DFT results

When the Lu–F complex (Lu_Hf–F_O) in monoclinic hafnium oxide (charge +1, spin 1/2, on the O site with 3 Hf at a mean 2.08 Å, about C1 symmetry, nucleus: Hf with 7 O at 2.06 to 2.18 Å, 2.13 Å from the atom with the most spin) is calculated with HSE06, the net spin on the atom (in its Voronoi cell) is -0.019 electrons, the net s spin on the atom (in its PAW sphere) is -0.001 electrons, the net p spin on the atom (in its PAW sphere) is -0.001 electrons and the net d spin on the atom (in its PAW sphere) is -0.019 electrons.
When F on O's site next to Mg on Ti's site in anatase TiO2 (I41/amd) (charge 0, spin 1/2, about C2v symmetry, nucleus: F with 1 Mg at 2.08 Å and 2 Ti at 2.08 Å, part of the defect, 4.25 Å from the atom with the most spin) is calculated with PBEsol on HSE06 geometries (remark: this charge is never the stable one), the net spin on the atom (in its Voronoi cell) is 0.000 electrons.
When a Mo atom occupying a Si lattice site (Mo_Si) in 3C-silicon carbide (3C polytype, charge 0, spin 1, about Td symmetry, nucleus: Si with 4 C at 1.88 to 1.89 Å, 6.17 Å from the atom with the most spin, mean of 12 alike) is calculated with DD-PBE0 on HSE06 geometries, the net spin on the atom (in its Voronoi cell) is 0.001 electrons.
We ran DD-PBE0 on HSE06 geometries on B on Si's site next to Si on Hf's site in HfSiO4 (I41/amd) (charge 0, spin 1/2, about C1 symmetry, nucleus: Si with 4 O at 1.57 to 1.67 Å, 3.25 Å from the atom with the most spin) (remark: a lower, rearranged state exists) and found that its net spin on the atom (in its Voronoi cell) is 0.000 electrons.
When the C–B complex (C_N–B_Al) in w-aluminum nitride (charge +2, spin 1/2, about Cs symmetry, nucleus: Al with 4 N at 1.88 to 1.93 Å, 4.97 Å from the atom with the most spin, mean of 2 alike) is calculated with r²SCAN on HSE06 geometries, the net spin on the atom (in its Voronoi cell) is 0.003 electrons.
When the Y–Sr complex (Y_La–Sr_La) in hexagonal lanthanum oxide (charge 0, spin 1/2, about C1 symmetry, nucleus: Y with 6 O at 2.21 to 2.47 Å, part of the defect, 2.42 Å from the atom with the most spin) is calculated with DD-PBE0 on HSE06 geometries (remark: a lower, rearranged state exists), the net spin on the atom (in its Voronoi cell) is -0.014 electrons.
When the Zn–S complex (Zn_Si–S_Si) in diamond cubic silicon (charge +1, spin 1/2, about Cs symmetry, nucleus: Si with 3 Si at 2.32 to 2.36 Å and 1 Zn at 2.41 Å, with the most spin, mean of 2 alike) is calculated with PBEsol on HSE06 geometries (remark: probably depends on the cell's size), the net spin on the atom (in its Voronoi cell) is 0.091 electrons.
When the vacancy–W complex (V_O–W_Hf) in HZO (Pc, no. 7) (polar orthorhombic phase, Hf and Zr in alternate (001) planes, charge +1, spin 1/2, on the O site with 2 Hf and 2 Zr at a mean 2.19 Å, about C1 symmetry, nucleus: Zr with 6 O at 2.03 to 2.34 Å, 3.35 Å from the atom with the most spin) is calculated with r²SCAN on HSE06 geometries, the net spin on the atom (in its Voronoi cell) is 0.002 electrons.